DFT results

With PBE, we obtain for Sc6YN7 in Immm a formation energy of -1.86 eV/atom.
Calculations on AgSbNb2O7 in I-4m2 (under an applied pressure of 2.5 GPa) with HSE06+D3(BJ)-ATM yield a calculated Eg^dir of 2.327 eV.
With SevenNet-l3i5 (machine-learned potential), we obtain for ZrVN2 in P-3m1 (-1.5% (0001) biaxial strain) a softest optical mode frequency at q = 0 (negative if unstable) of 142.8 cm^-1.
Calculations on BaGa2As2 in P21/c with PBE0@PBE yield a calculated energy band gap of 2.49 eV.
Calculations on SnGeSiS6 in Cc (-3% (001) biaxial strain) with HSE06@PBE yield a calculated energy band gap of 2.70 eV.
Calculations on Al4NPAs2 in Cm with GFN1-xTB (tight binding) yield a bulk modulus K of 71 GPa.
Calculations on ordered W0.8Mo0.2C in Cm (under an applied pressure of 20 GPa) with r2SCAN yield a longest C–neighbour distance in the first coordination sphere of 2.172 angstrom and a volume change of -4.513 %.
Calculations on ordered Hf0.5Zr0.5N in P-6m2 (+3% (0001) biaxial strain) with PET-MAD-S 1.6 (machine-learned potential) yield a cell volume per atom of 12.3 A^3/atom.
Calculations on iron diantimonide (FeSb2) in Pnnm (Pnnm starting model) with PBEsol yield a formation energy of -0.10 eV/atom. In the lab, it shows a formation enthalpy of -15.1 kJ/mol (298 K).
Calculations on In6AlP5As2 in R3m with PBEsol yield a harmonic mean of the directional hole effective masses of 0.105 m0.
Calculations on K4Cl3Br in Pmmm (-1.2% biaxial strain in the (010) plane) with LDA yield a harmonic mean of the directional hole effective masses of 0.882 m0, an elastic strain energy of 1.284 meV/atom and a direction-averaged in-plane stress σip (positive for tension) of -0.648 GPa.
With GLLB-SC, we obtain for ordered Mg0.625Cd0.375Se in P222 an electron effective mass of 0.20 m0.
With AM05, we obtain for PtFe2 in P-3m1 a calculated energy band gap of 0.00 eV.
Calculations on NaSrLaWO6 in F-43m with revPBE (remark: doubtful) yield an electron effective mass of 0.71 m0.
Calculations on Ti3TaNb4Ru8 in P4mm (+1% (100) biaxial strain, out-of-plane dimension fixed) with PBE yield a calculated energy band gap of 0.00 eV.
With RPBE, we obtain for YPbPS in P4/mmm (-4.5% biaxial strain in the (001) plane) a softest optical mode frequency at q = 0 (negative if unstable) of 64.51 cm^-1.